Simulation summary

dipolar dissociation (DD) channel e⁻ + SrI₂ → I⁻ + [SrI]⁺ + e⁻ (gas phase)
functional: CCSD(T)//ωB97X-D3(BJ)
remark: not checked against measurements
thermochemical threshold energy at 0 K: 6.31 eV

gaseous Mn(OH)2, name: dihydroxomanganese
functional: binary-encounter-Bethe (BEB) theory on Hartree-Fock orbitals with an ωB97M-V threshold
remark: not checked against measurements; Hartree-Fock's electronic state may differ from DFT's
electron-impact ionization rate coefficient (Maxwellian electrons, kT = 2 eV): 9.8e-17 m³/s
electron-impact ionization rate coefficient (Maxwellian electrons, kT = 3 eV): 9.4e-16 m³/s
electron-impact ionization rate coefficient (Maxwellian electrons, kT = 5 eV): 7e-15 m³/s
electron-impact ionization rate coefficient (Maxwellian electrons, kT = 10 eV): 4e-14 m³/s

Hf-O bond-breaking reaction in wet etching of Hf silicate by aqueous H₃PO₄ (cluster model Hf(OH)₃-OSi(OH)₃), 3 additional explicit waters, etchant concentration 1 mol/L, via initial coordination of the entering group to the metal
functional: ωB97M-V/SMD//B3LYP-D4
remark: this method missed its lab check; the change with temperature is unreliable; the metal has fewer neighbors than in many solids, so may react far more easily than its film; the metal may hold too few waters; ωB97M-V's barriers on metals are below measured ones; forms with a further bridge, which can be much lower, were left out
Gibbs energy barrier at 80 °C (largest rise from the reactants or any minimum reached first, even off the path): 60.1 kJ/mol
log10 of the Eyring rate per bond in s⁻¹ (80 °C, 1 mol/L of etchant): 4.0
Gibbs energy barrier at 160 °C (largest rise from the reactants or any minimum reached first, even off the path): 61.7 kJ/mol
log10 of the Eyring rate per bond in s⁻¹ (160 °C, 1 mol/L of etchant): 5.5

bare AlN(10-10), etch step (*Cl)2(*N)AlCl → the surface without it + AlCl3(g) (AlCl3 leaving; once the site has reacted with 3 Cl2), 0.93 nm² cell
functional: ωB97M-V//r2SCAN+rVV10
remark: not checked against measurements; no saddle was found
activation barrier: 2.61 eV

(111) face of TiN with a full O adlayer, one-third H-capped, occupying the positions of the missing next N layer, surface Ti atom (bonded to 3 O, and to 2 O of the adsorbate; 0.6 Å above the adsorbate-free surface's top heavy atom) beside reacted O2 (turned into HO2 (with H from the slab, on Ti)), adsorbate coverage of 1.08 per nm²
functional: RPBE ΔSCF on r2SCAN+rVV10 geometries
remark: its lab check passed, but had no case like this; an idealized termination; other products may be lower
core-level Ti 2p3/2 binding-energy shift (relative to the substrate's own line): 1.10 eV

amorphous In-Ga oxide (In:Ga = 3:1), O atom (of a hydroxyl; neighbours Ga at 1.93 Å (which has 4 O), In at 2.23 Å (6 O); H at 0.980 Å; 0.98 Å from the defect) at interstitial H (charge +1; as a hydroxyl; nearest metals Ga at 2.5 Å, In at 2.7 Å, Ga at 2.9 Å, Ga at 3.2 Å and In at 3.2 Å)
functional: LAK on r2SCAN geometries
remark: such values missed their lab check; a learned potential made the glass; the sign means little, as η is near 1
quadrupole coupling C_Q of ¹⁷O: -6.00 MHz
field-gradient asymmetry η: 0.95

hydrolytic cleavage of Ge–H by liquid water in the GeH(SiH₃)(OH)–H cluster representing SiGe, in neat water with 3 additional explicit waters, direct route without adduct formation
functional: LC-ωPBE-D3(BJ)/SMD//B3LYP-D4
remark: this method missed its lab check
Gibbs energy of the reactant complex relative to the separated reactants (25 °C): 16.6 kJ/mol
Gibbs energy of the transition state relative to the separated reactants (Ge-O forms, Ge-H breaks and 3 H transfers, 25 °C): 162.6 kJ/mol
Gibbs energy of the product complex relative to the separated reactants (25 °C): -1.2 kJ/mol

amorphous In-Ga-Zn-O (In:Ga:Zn = 1:3:2), Ga atom (bonded to 5 O; to 6 O without the defect; 3.88 Å from the defect) at interstitial H (charge -1; as H on metal; nearest metals In at 1.8 Å, Zn at 2.0 Å, In at 2.8 Å, Ga at 2.9 Å and Zn at 3.2 Å)
functional: HSE06 on r2SCAN geometries
remark: such values missed their lab check; a learned potential made the glass; usually not the lowest form at this charge
quadrupole coupling C_Q of ⁷¹Ga: 20.3 MHz

Ir (#225), Ir-site Rh at the (111) ISF
functional: DFT-r2SCAN
remark: this method missed its lab check
change in the fault energy per 1% of sites (estimated for a dilute random solution): -2.5 mJ/m²

amorphous SiOCN network in which 11% of the atoms are hydrogen (simulation cell Si₄₀O₄₀N₁₈C₁₀H₁₄), one Ne atom, most stable location in one simulation box, center-to-nearest-atom distance in undisturbed glass: 2.91 Å, shortest contact: Ne···H 2.91 Å
functional: r2SCAN+rVV10
remark: not checked against measurements; the glass is a bond-switching model
solution energy (from the free gas, negative if bound): -0.15 eV
zero-point correction to the solution energy: 0.01 eV

amorphous In-Ga-Zn-O (In:Ga:Zn = 4:2:3), In atom (neighbours O at 2.01, 2.08, 2.23 and 2.31 Å; H at 1.84 Å; nearest metal Ga at 3.10 Å; 1.84 Å from the defect) at an O vacancy holding two H (charge +2; as one H on metal and a hydroxyl; the missing O was bonded to 3 In; nearest metals In at 2.0 Å, In at 2.2 Å, In at 2.2 Å, Ga at 3.0 Å and Zn at 3.1 Å)
functional: LAK ΔSCF on r2SCAN geometries
remark: not checked against measurements; a learned potential made the glass; without the cell's charged background, about 0.2 eV higher per unit of positive charge
core-level In 3d binding-energy shift (relative to its element's mean in the defect-free film): 0.41 eV

Si₀.₅Ge₀.₅(100)-(2×1) slab with one H adsorbed on each atom of the surface dimers, reaction Ru(tmm)(CO)3 → Ru(tmm)(CO)2* + CO (Ru(tmm)(CO)3 = tricarbonyl(trimethylenemethane)ruthenium), at a gas pressure of 10 Pa, in a 1.22 nm² simulation cell
functional: transition-state theory on HSE06-D3(BJ)//r2SCAN+rVV10
remark: r2SCAN+rVV10 missed its lab check on sticking probabilities; one random arrangement of the alloy; with estimated vibrations
log10 of the net rate per site in s⁻¹, ignoring competing reactions (150 °C): -17.4
log10 of the net rate per site in s⁻¹, ignoring competing reactions (250 °C): -14.2
log10 of the net rate per site in s⁻¹, ignoring competing reactions (350 °C): -12.0
log10 of the net rate per site in s⁻¹, ignoring competing reactions (450 °C): -10.4

N on O's site in amorphous In-Ga-Zn oxide (In:Ga:Zn = 3:1:2), at an O site originally bonded to In at 2.10 Å, In at 2.18 Å, In at 2.21 Å, In at 2.27 Å
functional: HISS
remark: a learned potential made the glass; not checked against measurements, and a related check on crystals missed; one site in one model; includes a lasting rearrangement of the glass
transition level below conduction band (+1/-1): 1.17 eV
transition level above valence band (+1/-1): 2.01 eV

gaseous GeI4, name: germanium tetraiodide
functional: B2GP-PLYP-D3(BJ)//ωB97X-D3(BJ)
remark: not checked against measurements; probably a little low, as the bonds to iodine come out too short
vertical electron affinity: 1.73 eV
anion vertical detachment energy: 2.86 eV

(101) face of α-cristobalite (SiO₂) bearing 4.9 single silanol groups per square nanometer, MoO2Cl2 adsorbed on a full inhibitor layer of (dimethylamino)trimethylsilane (bound by SiMe3(NMe2) + H* → SiC3H9* + C2H7N; 2.5 per nm²), surface cell area 1.63 nm²
functional: HSE06-D3(BJ)//r2SCAN+rVV10
remark: not checked against measurements
molecular adsorption energy (negative if bound): -0.54 eV

bare Cu(111) slab, (cyclopentadienyl)tris(dimethylamido)hafnium adsorbed on a full inhibitor layer of pyridine (bound by pyridine → C5H4N* + ½ H2; 4.7 per nm²), less one molecule per cell,, surface cell area 1.48 nm²
functional: optB88-vdW//r2SCAN+rVV10
remark: not checked against measurements
molecular adsorption energy (negative if bound): -1.11 eV

gaseous TiF3(NH2), name: amidotrifluorotitanium
functional: binary-encounter-Bethe (BEB) theory on Hartree-Fock orbitals with an ωB97M-V threshold
remark: not checked against measurements; Hartree-Fock's electronic state may differ from DFT's
total electron-impact ionization cross section at 12 eV: 0.0974 Å²
total electron-impact ionization cross section at 15 eV: 0.369 Å²
total electron-impact ionization cross section at 20 eV: 1.21 Å²
total electron-impact ionization cross section at 30 eV: 3.63 Å²
total electron-impact ionization cross section at 50 eV: 6.19 Å²
total electron-impact ionization cross section at 70 eV: 7.28 Å²

the gas-phase reaction SiH3(NMe2) + NH3 → SiH3(NH2) + HNMe2
functional: transition-state theory on CCSD(T)//PBE0-D3(BJ)
remark: not checked against measurements; the barrier from the reactants' complex may be much higher
log10 of the rate per molecule in s⁻¹ under 100 Pa of the co-reactant (200 °C): -10.6
log10 of the rate per molecule in s⁻¹ under 100 Pa of the co-reactant (300 °C): -8.4
log10 of the rate per molecule in s⁻¹ under 100 Pa of the co-reactant (400 °C): -6.9

a-InGaZnO₄ at a low density of 5.24 g/cm³, Zn atom (neighbours O at 1.84, 1.91 and 1.99 Å; nearest metal Ga at 2.73 Å; 2.75 Å from the defect) at an O vacancy (charge +2; the missing O was bonded to 2 Ga and 1 Zn; nearest metals Zn at 2.8 Å, Ga at 3.0 Å, Ga at 3.1 Å, Ga at 3.1 Å and Zn at 3.1 Å)
functional: r2SCAN ΔSCF
remark: not checked against measurements; a learned potential made the glass; includes a lasting rearrangement of the glass; without the cell's charged background, about 0.2 eV higher per unit of positive charge
core-level Zn 2p binding-energy shift (relative to its element's mean in the defect-free film): 1.17 eV

gaseous WCl(OH), name: chloro(hydroxo)tungsten
functional: ωB97M-V//ωB97X-D3(BJ)
remark: not checked against measurements; a ground state's spin is unsure
vertical ionization energy: 7.79 eV
adiabatic ionization energy: 7.72 eV
vertical electron affinity: 0.57 eV
adiabatic electron affinity: 1.13 eV

reactant-side complex (gas-phase insertion, NbI₅ + SiCl₂ → Nb(SiCl₂I)I₄), singlet state
functional: PW6B95-D3(BJ)//ωB97X-D3(BJ)
remark: not checked against measurements
enthalpy at 298 K relative to the separated reactants: -64.8 kJ/mol

gas-phase dissociative electron attachment e⁻ + AlMe(NHtBu) → AlMe + NHtBu⁻
functional: PBE0-D3(BJ)//ωB97X-D3(BJ)
remark: not checked against measurements
thermochemical threshold energy at 0 K: 2.14 eV

adsorption system of HCOOH on hydroxylated Y₂O₃(111) (bixbyite), 3.1 bridging OH nm^-2, molecular adsorbate, areal density 0.52 nm⁻²
functional: rev-vdW-DF2//r2SCAN+rVV10
remark: not checked against measurements; at best metastable, as a reacted form is lower in r2SCAN+rVV10
adsorption energy (negative if bound): -1.27 eV

CO₂ adsorbed on Rh(211) with an O precoverage of 15.0 nm⁻², supercell area of 1.07 nm²
functional: optB88-vdW//rev-vdW-DF2
remark: the same calculation in rev-vdW-DF2 missed its lab check on clean surfaces; the surface itself rearranges; the search may have missed a lower arrangement of the layer; it binds differently on the clean surface
change in adsorption energy from the clean surface (positive if weaker): 0.29 eV